First-principles data

We ran r2SCAN on the (11-20) surface of titanium tungsten phosphide (TiWP2) [P-3m1] (11.2-Å-thick slab) and found that its density of states N(E) averaged over approximately EF ± 0.2 eV is 0.642 states/eV per atom.
We ran HSE06 on the (110) surface of Ti2MoAu [P4/mmm] (11.3 Å film) and found that its density of states N(E) averaged over approximately EF ± 0.2 eV is 0.583 states/eV per atom.
We ran MS0 on the (10-10) surface of intermetallic LaRhIn [P-62m] (19.6-Å-thick slab) and found that its density of states N(E) averaged over approximately EF ± 0.2 eV is 0.681 states/eV per atom.
We ran HISS on intermetallic La2PdAl2 [C2/m] and found that its density of states N(E) averaged over approximately EF ± 0.2 eV is 0.577 states/eV per atom.
When the (11-20) surface of Ti4SnN2O [P-6m2] (7.6-Å-thick slab) is calculated with LDA, the density of states N(E) averaged over approximately EF ± 0.2 eV is 0.644 states/eV per atom.
When the (100) surface of intermetallic AgInBi [Immm] (8.3-Å-thick slab) is calculated with r2SCAN+SOC (remark: doubtful), the density of states N(E) averaged over approximately EF ± 0.2 eV is 0.415 states/eV per atom.
We ran HSE06 on the (11-20) surface of intermetallic CoCu2Al [R3m] (5.2-Å-thick slab) and found that its density of states N(E) averaged over approximately EF ± 0.2 eV is 0.283 states/eV per atom, its degree of spin polarisation around EF is -5.44 % and its highest spin magnetic moment among all atomic sites is 1.988 μ_B.
We ran HSE06 on the (11-20) surface of intermetallic Ni3AuInBi [P3m1] (6.6-Å-thick slab) and found that its density of states N(E) averaged over approximately EF ± 0.2 eV is 0.432 states/eV per atom.
When the (101) surface of titanium rhodium antimonide (Ti5RhSb2) [I4/mcm] (11.5-Å-thick slab) is calculated with r2SCAN+SOC, the density of states N(E) averaged over approximately EF ± 0.2 eV is 1.107 states/eV per atom.
When the (110) surface of intermetallic SrLaAgIn [F-43m] (11.0-Å-thick slab) is calculated with HSE06, the density of states N(E) averaged over approximately EF ± 0.2 eV is 0.486 states/eV per atom.
We ran WC on the (001) surface of intermetallic Ti3Nb2 [I4/mmm] (14.5-Å-thick slab) and found that its density of states N(E) averaged over approximately EF ± 0.2 eV is 1.753 states/eV per atom.
When the (11-20) surface of gadolinium copper germanide (GdCuGe) [P63/mmc] (8.4-Å-thick slab) is calculated with PBEsol, the density of states N(E) averaged over approximately EF ± 0.2 eV is 0.419 states/eV per atom, the degree of spin polarisation around EF is 20.37 % and the highest spin magnetic moment among all atomic sites is 6.984 μ_B.
We ran r2SCAN+D3(BJ) on the (101) surface of intermetallic Y5PdIn4 [P4/mmm] (13.8-Å-thick slab) and found that its density of states N(E) averaged over approximately EF ± 0.2 eV is 0.736 states/eV per atom.
When the (110) surface of titanium molybdenum carbide (TiMoC) [I41md] (6.0-Å-thick slab) is calculated with BEEF-vdW, the density of states N(E) averaged over approximately EF ± 0.2 eV is 0.625 states/eV per atom.
When the (10-10) surface of intermetallic NbW2 [P-3m1] (7.8-Å-thick slab) is calculated with HSE06, the density of states N(E) averaged over approximately EF ± 0.2 eV is 0.700 states/eV per atom.
We ran r2SCAN on intermetallic CeNiZn [P-62m] and found that its density of states N(E) averaged over approximately EF ± 0.2 eV is 1.255 states/eV per atom.
When the (001) surface of A15 Mo (8.1-Å-thick slab) is calculated with r2SCAN+SOC (remark: doubtful), the density of states N(E) averaged over approximately EF ± 0.2 eV is 0.835 states/eV per atom.
We ran rev-vdW-DF2 on the (001) surface of intermetallic RhPt3In [Cmcm] (3.9-Å-thick slab) and found that its density of states N(E) averaged over approximately EF ± 0.2 eV is 1.176 states/eV per atom.
We ran HSE06 on the (010) surface of tungsten titanium vanadium carbide (WTi2VC4) [C2/m] (6.0-Å-thick slab) and found that its density of states N(E) averaged over approximately EF ± 0.2 eV is 0.394 states/eV per atom.
We ran LDA on a (010) film of Y2IrGe (about 8 Å thick (on the ordered crystal's own axes)) and found that its density of states N(E) averaged over approximately EF ± 0.2 eV is 0.798 states/eV per atom.
We ran v2-sregTM on the (100) surface of PtAl3 [Pnma] (10.2 Å film) (remark: doubtful) and found that its density of states N(E) averaged over approximately EF ± 0.2 eV is 0.323 states/eV per atom.
We ran r2SCAN+SOC on InAl2PSb2 [P3m1] and found that its density of states N(E) averaged over approximately EF ± 0.2 eV is 0.018 states/eV per atom.
When intermetallic YTaAl [P4/nmm] is calculated with OFR2, the density of states N(E) averaged over approximately EF ± 0.2 eV is 0.714 states/eV per atom.
We ran optB86b-vdW on the (001) surface of intermetallic Ir2Rh [I41/amd] (5.7-Å-thick slab) and found that its density of states N(E) averaged over approximately EF ± 0.2 eV is 1.432 states/eV per atom.
We ran r2SCAN on the (100) surface of Sc4AsTe3 [I4/mmm] (14.2-Å-thick slab) and found that its density of states N(E) averaged over approximately EF ± 0.2 eV is 0.629 states/eV per atom.
We ran r2SCAN+D3(BJ)-ATM on the (100) surface of intermetallic CaGa4 [I4/mmm] (10.8-Å-thick slab) (remark: doubtful) and found that its density of states N(E) averaged over approximately EF ± 0.2 eV is 0.338 states/eV per atom.
We ran LDA on the (010) surface of lanthanum zinc gallium germanide (LaZn2GaGe) [Imm2] (6.4-Å-thick slab) (remark: doubtful) and found that its density of states N(E) averaged over approximately EF ± 0.2 eV is 0.575 states/eV per atom.
When the (110) surface of TaNbWMo [P4mm] (4.5 Å film) is calculated with TM, the density of states N(E) averaged over approximately EF ± 0.2 eV is 1.418 states/eV per atom.
When a (100)-cut slab of intermetallic TiCoPtGa (thickness ≈ 10 Å) is calculated with HISS, the density of states N(E) averaged over approximately EF ± 0.2 eV is 0.460 states/eV per atom.
We ran PBEsol on nickel silicide (Ni7Si3) [C2/m] and found that its density of states N(E) averaged over approximately EF ± 0.2 eV is 0.525 states/eV per atom.
We ran r2SCAN+SOC on the (11-20) surface of intermetallic Rh2Au3Zn4 [P-3m1] (8.6-Å-thick slab) and found that its density of states N(E) averaged over approximately EF ± 0.2 eV is 0.334 states/eV per atom.
We ran HSE06 on the (11-20) surface of intermetallic RhPd2In6 [P-3m1] (8.9-Å-thick slab) (remark: doubtful) and found that its density of states N(E) averaged over approximately EF ± 0.2 eV is 0.417 states/eV per atom.